{"compound": "Ta2Nb3Ru5", "space_group": "P2/m", "system": "Ti substituting for Ta, 1 in 6", "method": "optB88-vdW", "remark": "doubtful: it includes the strain energy of another functional's geometry", "substitution energy [eV]": -0.65}
{"compound": "4H-zinc sulfide", "space_group": "P6_3mc, hexagonal", "system": "Sn_S defect (site 1 of 2), substitution level 1/16", "method": "TASK", "remark": "doubtful: the moment doesn't fit the electron count, so bands are partly filled on this k-mesh", "calculated widest gap near the Fermi level [eV]": 1.034, "calculated gap between filled and empty levels [eV]": 0.000, "observed": "undoped ZnS (4H, P63mc): band gap 3.85 eV"}